Calculated properties

When Be₂MoSi₂N₅ (P3m1, no. 156) (transition: Curie) is calculated with r²SCAN linear response, mean field, the linear-response mean-field estimate of the Curie point is 540 K. We ran PBE linear response, mean field on Fe₂Co₂Ge (R-3m, no. 166) (transition: Curie) and found that its linear-response mean-field estimate of the Curie point is 1689 K. When Sm₄Fe₃GeO₁₂ (P-1, no. 2) (transition: Curie) is calculated with r²SCAN+U linear response, the linear-response mean-field estimate of the Curie point is 554 K, the paramagnetic Curie temperature θ_p from linear-response theory is -494 K, the spin-wave bandwidth (linear response) is 82 meV and the spin-wave stiffness D from linear response is 496 meV Å². We ran r²SCAN linear response on RbMnFeS₃ (C222₁, no. 20) (transition: Curie) and found that its linear-response mean-field estimate of the Curie point is 1980 K, its paramagnetic Curie temperature θ_p from linear-response theory is -2849 K and its spin-wave bandwidth (linear response) is 242 meV. We ran r²SCAN linear response, mean field on TcMnAs (P-62m, no. 189) (transition: Curie) and found that its linear-response mean-field estimate of the Curie point is 799 K. We ran r²SCAN linear response on Fe3Cr5S12 (P1) (transition: Curie) and found that its linear-response mean-field estimate of the Curie point is 645 K and its spin-wave stiffness D from linear response is 251 meV Å². When Rb₄Fe₁₀O₁₇ (P1, no. 1) (transition: Curie) is calculated with r²SCAN linear response, the linear-response mean-field estimate of the Curie point is 1482 K, the paramagnetic Curie temperature θ_p from linear-response theory is -1429 K, the spin-wave bandwidth (linear response) is 208 meV and the spin-wave stiffness D from linear response is 1261 meV Å². We ran r²SCAN+U linear response on LiCr₂O₄ (Pmc2₁, no. 26) (transition: Curie) and found that its linear-response mean-field estimate of the Curie point is 627 K, its paramagnetic Curie temperature θ_p from linear-response theory is 624 K and its spin-wave bandwidth (linear response) is 229 meV. When Ruddlesden-Popper Sr₂FeO₄ (transition: Curie) is calculated with PBE+U linear response, mean field, the linear-response mean-field estimate of the Curie point is 731 K. We ran PBE linear response, mean field on Lu₆VSb₂ (P-62m, no. 189) (transition: Curie) and found that its linear-response mean-field estimate of the Curie point is 253 K. We ran r²SCAN linear response, mean field on Ca₂ReTcO₆ (P2₁/c, no. 14) (transition: Curie) and found that its linear-response mean-field estimate of the Curie point is 920 K. We ran r²SCAN linear response on KMnCrSe₂ (I-4m2, no. 119) (transition: Curie) and found that its linear-response mean-field estimate of the Curie point is 1506 K, its paramagnetic Curie temperature θ_p from linear-response theory is -2391 K and its spin-wave bandwidth (linear response) is 186 meV. When Fe₄BeP (I422, no. 97) (transition: Curie) is calculated with PBE linear response, mean field, the linear-response mean-field estimate of the Curie point is 1422 K. We ran PBE linear response, mean field on Mn₂BiSb (P-3m1, no. 164) (transition: Curie) and found that its linear-response mean-field estimate of the Curie point is 778 K. We ran PBE linear response, mean field on Ni₉H (I4/mmm, no. 139) (transition: Curie) and found that its linear-response mean-field estimate of the Curie point is 525 K. When LiMnNiSi (F-43m) (transition: Curie) is calculated with r²SCAN linear response, the linear-response mean-field estimate of the Curie point is 1664 K, the paramagnetic Curie temperature θ_p from linear-response theory is 1664 K and the spin-wave bandwidth (linear response) is 266 meV. When Co₃Si (Fm-3m, no. 225) (transition: Curie) is calculated with r²SCAN linear response, the linear-response mean-field estimate of the Curie point is 1439 K, the paramagnetic Curie temperature θ_p from linear-response theory is 1409 K and the spin-wave bandwidth (linear response) is 898 meV. We ran PBE linear response, mean field on VFe₂ (I4/mmm, no. 139) (transition: Curie) and found that its linear-response mean-field estimate of the Curie point is 1735 K. We ran PBE linear response, mean field on V₃O₅(OH) (Cm, no. 8) (transition: Curie) and found that its linear-response mean-field estimate of the Curie point is 1006 K. We ran r²SCAN linear response, mean field on WMoCl₆ (C2, no. 5) (transition: Curie) and found that its linear-response mean-field estimate of the Curie point is 471 K. We ran PBE+U linear response, mean field on RbFePdF₆ (F-43m, no. 216) (transition: Curie) and found that its linear-response mean-field estimate of the Curie point is 678 K. When Co₃Ga (Fm-3m, no. 225) (transition: Curie) is calculated with PBE linear response, mean field, the linear-response mean-field estimate of the Curie point is 1215 K. When YFe₃Co₂ (Cmmm, no. 65) (transition: Curie) is calculated with r²SCAN linear response, mean field, the linear-response mean-field estimate of the Curie point is 2399 K. When MnCr₂O₆ (P4₂/mnm, no. 136) (transition: Curie) is calculated with r²SCAN linear response, mean field, the linear-response mean-field estimate of the Curie point is 651 K.